Simulation summary

Calculations on Zn2Au10Ga9Sb9 (P31m) (close pair) with r2SCAN yield a N(E) within ~0.4 eV of EF of 0.344 states/eV per atom.
Calculations on a neutral Pd-site vacancy (next to 5 In and 7 Pd) in Pd2In (C2/m) (36-atom cell) with PBEsol yield a N(E) within ~0.4 eV of EF of 0.338 states/eV per atom.
Calculations on Ti3InN (Cmmm) with PBEsol yield a N(E) within ~0.4 eV of EF of 0.660 states/eV per atom.
With rVV10, we obtain for a Cu atom occupying a Ta lattice site (site 2 of 2) in TaSe3 (P2_1/m) (1 in 8) a N(E) within ~0.4 eV of EF of 0.252 states/eV per atom.
Calculations on YRh4Ga2Al (R-3m) with SOGGA yield a N(E) within ~0.4 eV of EF of 0.294 states/eV per atom.
With r2SCAN, we obtain for a neutral Sn-on-Pd antisite in Ba2Pd6SnP (R-3m) (30-atom cell) (remark: doubtful: the average over energy may be far from the value at the Fermi level itself, and can even change the other way) a N(E) within ~0.4 eV of EF of 0.388 states/eV per atom.
Calculations on a Sc atom occupying a Nb lattice site in NbW5Mo2 (I4/mmm) (1 in 4) with r²SCAN+rVV10 yield a N(E) within ~0.4 eV of EF of 0.417 states/eV per atom.
With SCAN+rVV10, we obtain for a neutral Mo-site vacancy in V6MoFe (Pm-3) (32-atom cell) a N(E) within ~0.4 eV of EF of 1.073 states/eV per atom.
Calculations on a neutral Ru-on-Ga antisite in YRu2Ga2B (P4/mmm) (24-atom cell) with PBEsol yield a N(E) within ~0.4 eV of EF of 0.491 states/eV per atom.
Calculations on a Si atom occupying a Ge lattice site (9-fold site) in Zr5Ge3 (Fmmm) (1 in 12) with r2SCAN yield a N(E) within ~0.4 eV of EF of 0.860 states/eV per atom.
With HISS, we obtain for YPd5Si (P4/mmm) a N(E) within ~0.4 eV of EF of 0.130 states/eV per atom.
With PBEsol, we obtain for the neutral H interstitial in ScPt12Sn3 (P4/mmm) (32-atom cell) a N(E) within ~0.4 eV of EF of 0.360 states/eV per atom.